Simulation summary

| compound | space group | system | theory | remark | result |
|---|---|---|---|---|---|
| α-quartz SiO2(0001) slab with a geminal hydroxyl coverage of 9.7 OH/nm² | - | ordered monolayer of the aminosilane C10H16F9NSi (O-H* + R-SiMe2(NMe2) → O-SiMe2R* + HNMe2, R = 1H,1H,2H,2H-perfluorohexyl), coverage 3.25 molecules nm⁻², 2 per surface cell | r2SCAN+rVV10 on rev-vdW-DF2 geometries | this kind of calculation missed its lab check; such changes were mostly too negative | surface-dipole contribution to the work function change on coating (vacuum-level step, no band bending) 0.38 eV |
| wurtzite ZnO | P63mc | Cu on Zn's site next to interstitial H, net spin 1 μB at charge +1 and 0 μB at charge 0 | r2SCAN | such values missed their lab check | ΔE_rel at q = +1, initial geometry q = 0 0.78 eV; Huang–Rhys factor in charge state +1, starting from the geometry of charge state 0 23; effective vibrational energy ħΩ of the charge +1 state along the +1/0 configuration coordinate 29 meV; ΔE_rel at q = 0, initial geometry q = +1 0.65 eV; Huang–Rhys factor in charge state 0, starting from the geometry of charge state +1 26; effective vibrational energy ħΩ of the charge 0 state along the +1/0 configuration coordinate 19 meV |